Formula  Symmetry  System  Method  Remark  Conduction band minimum below the vacuum level [eV]
CdGeO3  C2/c  (001) surface, 5.3 Å film  mBEEF  -  4.59
Pb2O3  -  (001) film, about 9 Å thick  SCAN+rVV10  -  4.44
MgSnBi2 (110)  I-42d  7.1 Å film  GGA-PBEsol  -  4.31
Sr2CaP4  Fdd2  (010) surface, 8.6 Å film  SCAN  -  2.01
rhombohedral calcium nitride bromide (11-20) surface  No. 166  7.3 Å film  GGA-PBEsol  -  1.84
tetragonal RbLiSe (1 0 0) surface  No. 129  11.4 Å film  HSE  -  1.66
monoclinic RbAuSeS<sub>2</sub> (1 0 0) surface  No. 15  12.1 Å film  sX-LDA  doubtful: the cells may differ in a second way, such as a distortion that only some of them made, so their differences needn't come from the stated change  3.32
monoclinic barium disulfide (0 1 0) surface  No. 15  9.4 Å film  SCAN  -  2.41
orthorhombic In<sub>2</sub>PAs (0 1 0) surface  No. 26  14.6 Å film  HLE17  -  5.16
monoclinic Ga<sub>2</sub>PAs (0 1 0) surface  No. 11  17.6 Å film  GGA-PBEsol  -  4.26
orthorhombic Ca<sub>2</sub>MgAsSb (1 0 0) surface  No. 36  8.8 Å film  HSE  -  2.85
In2VO5  Cmcm  (001) surface, 10.3 Å film  MVS  -  4.27
SrInAlTe4  -  (100) film, about 12 Å thick (on the ordered crystal's own axes), with S for the outermost Te  GGA-PBEsol  -  4.20
MgCd2STe2  P3m1  (11-20) surface, 4.4 Å film  HSEsol  -  3.25
orthorhombic Li<sub>9</sub>BiSb<sub>2</sub> (0 0 1) surface  No. 71  20.8 Å film  LAK  -  2.88
Li2RaSiS4  I-42m  (100) surface, 16.5 Å film  GGA-PBEsol  -  3.34
C<sub>3</sub>NH<sub>5</sub>Br  -  I substitutional on Br in a sheet, 16.7% I  sX-LDA  doubtful: the cell isn't fully relaxed  2.78
CoAsO4  Imma  (110) surface, 4.0 Å film  r²SCAN  -  5.53
monoclinic Mn<sub>2</sub>SnS<sub>6</sub>  No. 12  sheet, 1 layer  PBEsol+SOC  -  5.86
2H-BaNiO3  P63/mmc  (11-20) surface, 8.4 Å film  optB88-vdW  -  4.13
monoclinic AuAgBiSe<sub>3</sub> (0 1 0) surface  No. 11  8.2 Å film  r²SCAN  -  4.22
LaBiO<sub>4</sub>  -  (001) film, about 10 Å thick (on the ordered crystal's own axes)  GGA-PBEsol  -  5.17
rhombohedral Pb<sub>2</sub>CdSnSe<sub>4</sub> (11-20) surface  No. 160  4.2 Å film  r²SCAN  -  3.22
CdO  P63/mmc  (11-20) surface, 9.6 Å film  DFT-LDA  -  5.52